Simulation summary

According to harmonic transition-state theory on optB88-vdW//rev-vdW-DF2, adsorbed CH3NC(CH3)NCH2 → adsorbed CH3NC(CH2)NCH2 + adsorbed H on η2-CuAl(001) with Al/Cu termination, lattice axes labelled so that b < c < a (remark: the same calculation in rev-vdW-DF2 missed its lab check on barriers) has a log10 of the forward rate constant in s⁻¹ at 200 °C of -1.6, a log10 of the forward rate constant in s⁻¹ at 300 °C of 0.9, a log10 of the forward rate constant in s⁻¹ at 400 °C of 2.7, a log10 kb (s⁻¹ per site, unit coverages) at 300 °C of 6.7 and a log10 γ at 300 °C, γ = reaction probability per gas-surface collision of 0.0.

At the r²SCAN on r²SCAN+rVV10 geometries level, a C atom (bonded to 3 H and O; one of 4 alike) of intact adsorbed Ti(OMe)4 on (2×2) phase of fcc-site O on Ir(111) at 1/4 ML coverage (surface coverage 0.98 nm⁻²) (remark: a bond of the surface opens) shows a ground-state Bader charge of C of 0.46 e, a QTAIM charge of C in the presence of the core hole, including the hole's charge of -0.61 e, a ΔN_Bader of the adsorbate (core-hole state minus ground state, overestimates charge transfer) of 0.47 and a range of initial-state C 1s core-level shifts among like atoms (max − min) of 0.47 eV.

At the LAK on r²SCAN geometries level, an H atom (neighbours Ga at 1.61 Å (which has 3 O), Zn at 2.16 Å (4 O), In at 2.26 Å (5 O); nearest O at 2.42 and 2.67 Å) at an O vacancy holding one H (charge 0; as H on metal; the missing O was bonded to 1 In, 2 Ga and 1 Zn; nearest metals Ga at 1.8 Å, Zn at 2.1 Å, In at 2.3 Å, Ga at 2.4 Å and In at 3.3 Å) in InGaZnO4 in the amorphous phase (remark: a learned potential made the glass; it may ionize in a larger cell; this form is never the stable one in HSE06) shows a l = 0 component of the spin population in the atom's PAW augmentation sphere of 0.002 electrons.

According to HSE06 ΔSCF, an O atom (bonded to 1 O at 1.45 Å and 2 Hf at 2.05 to 2.23 Å; bonded to the added O; 0.9 Å into the amorphous HfO2 from the interface) at interstitial O (charge 0; 1.0 Å into the amorphous HfO2 from the interface) in a stack of bilayer of a-HfO2 on top of a-In3GaZn2O8 (remark: atoms' shifts narrowly missed their lab check; one small model of the interface) has a ΔEB(O 1s) referenced to the average line position inside the a-HfO2 layer without the defect of 1.91 eV.

According to LDA on r²SCAN+rVV10 geometries, the 6-cation-layer CeO2(100) slab (fluorite, Fm-3m) in vacuum (each face with 1 extra O in peroxide form per 29 Å² surface cell) (remark: not checked against measurements) has a surface energy γ (mean of both faces, relative to the crystal and free O2 at 0 K) of 1.49 J m⁻², an energy referenced to bulk c-fluorite (Fm-3m) and free O2 at 0 K of 455.9 meV per cation, a reaction energy per O added to the bare film as a peroxide from O2 (negative if favourable) of -0.781 eV and a magnitude of the vacuum-level offset between the two faces of 0.00 eV.

According to harmonic transition-state theory on RPBE//rev-vdW-DF2, the surface reaction N2H4(ads) → 2 NH2(ads) on Rh(211) with NH preadsorbed at a coverage of 9.4 nm⁻² (slab area 1.07 × 10⁻¹⁴ cm² per cell) (remark: the barrier may be too high, as the path starts above the reactants' lowest state; the layer rearranges into a higher form than its reference, and a lower one may exist; any barrier to entering the layer is left out) has a log10 of the reactive sticking coefficient at 300 °C, neglecting site blocking by the layer of -13.3.

At the optB88-vdW//rev-vdW-DF2 level, CH2OH* → CHOH* + H* on Si-terminated ZrSi2(021) (c < a < b) (remark: the same calculation in rev-vdW-DF2 missed its lab check) shows an Ea from the adsorbed reactant of 1.23 eV.

At the r2SCAN level, a periodically ordered alloy containing 1 In_Ga per 4 Ga lattice sites in GaN (space group #186) (wurtzite, charge-neutral Ga3InN4 cell, space group P3m1, In occupying entire (0001) planes, (10-10)[-12-10] shear with all other stress components relaxed) shows a strain energy at 1.4% shear strain of 0.7 meV/atom, a strain energy at 3.5% shear strain of 4.4 meV/atom, a strain energy at 7% shear strain of 17.3 meV/atom, a strain energy at 10.5% shear strain of 38.5 meV/atom, a strain energy at 14% shear strain of 66.8 meV/atom and a strain energy at 17.5% shear strain of 101.1 meV/atom.

At the PBEsol at r²SCAN's lattice level, a defect pair of C on the Si site and C on the Si site in zinc-blende SiC (3C polytype, charge +1, Cs symmetry, local vibrational mode: the 2nd highest of 5) (remark: may lie within the host's longitudinal optical band) shows a vibrational frequency in the harmonic approximation of 984 cm^-1.

According to r2SCAN, Sn on Ru's site in RuSi (space group Pm-3m) (remark: not checked against measurements; may not be converged with the cell's size) has a solution energy of Sn relative to bulk Sn and bulk Ru of 6.35 eV.

At the transition-state theory on r²SCAN+rVV10 level, the reaction I* + H* → HI(g) (recombinative desorption) at the two atoms of one dimer (Si-I and Si-H) on otherwise Cl-covered Si(001)-2×1 (2.36 nm² cell) (remark: this method missed its lab check on barriers; the products lie above the transition state; the saddle may be that of another motion) shows a decimal log of the per-second rate constant for surmounting the reaction barrier at 400 °C of -4.4, a decimal log of the per-second rate constant for surmounting the reaction barrier at 600 °C of -0.2, a decimal log of the per-second rate constant for surmounting the reaction barrier at 800 °C of 2.5 and a decimal log of the per-second rate constant for surmounting the reaction barrier at 1000 °C of 4.3.

According to r²SCAN with semicore states, an In atom (bonded to 5 O at 2.07 to 2.20 Å) in In2O3 in the amorphous phase (pristine, quenched model 5) (remark: such values missed their lab check, which had only other elements; a learned potential made the glass) has a QCC C_Q for In-115 of 205 MHz.